compound	case	theory	remark	m*h,opt [m0]	bare plasma energy [eV]
InP (F-43m) with Ge on 3.12% of the P sites (6.1×10²⁰ cm⁻³)	periodic array of neutral dopants, at the undoped r2SCAN+rVV10 lattice, no spin-orbit coupling	HSE06 on r²SCAN geometries	this method missed its lab check; the mass is rough, as the band is strongly mixed	0.495	1.31
c-Si (Fd-3m) containing 1.5×10²¹ Ga atoms per cm³ on lattice sites (3.12 at.%)	periodic charge-neutral doping, pristine r2SCAN lattice constants, SOC not included	LAK on r²SCAN geometries	the same calculation in HSE06 missed its lab check	0.406	2.29
Ta-doped 2H-WSe2 (P63/mmc, 12.5% of W sites substituted, 2.0×10²¹ cm⁻³)	bulk layered material, ordered neutral dopants, lattice constants fixed at pristine r2SCAN+rVV10 values, SOC neglected	HSE06 on r²SCAN+rVV10 geometries	this method missed its lab check; the sampled k-points may miss some valleys	0.797	1.87
Al-substituted 4H-SiC (P63mc, 2.08% of Si atoms replaced, dopant density 1.0×10²¹ cm⁻³)	uncharged dopants in a regular array, each on a hexagonal site next to 4 carbon atoms, r2SCAN lattice as before doping, 3m symmetry at the dopant, SOC ignored	LAK on r²SCAN geometries	the same calculation in HSE06 missed its lab check; another form is close in energy, and other methods may prefer it	1.16	1.09
V-doped 2H-MoSe2 (P63/mmc) with 3.12% of Mo sites substituted (5.0×10²⁰ cm⁻³)	bulk layered material, ordered neutral dopants, lattice constants fixed at pristine r2SCAN+rVV10 values, SOC neglected	r²SCAN on r²SCAN+rVV10 geometries	the same calculation in HSE06 missed its lab check; the sampled k-points may miss some valleys	1.05	0.813
Si3Ge (P-4m2) with Ga on 4.17% of the Si sites (1.5×10²¹ cm⁻³)	ordered alloy, periodic array of neutral dopants, site beside 2 Si and 2 Ge, at the undoped r2SCAN lattice, site symmetry mm2, no spin-orbit coupling	r²SCAN	the same calculation in HSE06 missed its lab check; another form is close in energy, and other methods may prefer it	0.369	2.37
Al-doped Si3Ge (P-4m2, 6.25% of Ge sites substituted, 7.5×10²⁰ cm⁻³)	ordered alloy, periodically repeated neutral dopants, lattice constants fixed at the undoped r2SCAN values, no SOC	r²SCAN	the same calculation in HSE06 missed its lab check	0.350	1.72
Ta-doped 2H-MoS2 (P63/mmc, 12.5% of Mo sites substituted, 2.3×10²¹ cm⁻³)	bulk layered material, ordered neutral dopants, lattice constants fixed at pristine r2SCAN+rVV10 values, SOC neglected	HSE06 on r²SCAN+rVV10 geometries	this method missed its lab check; the band is ill-defined at some k-points	0.826	1.96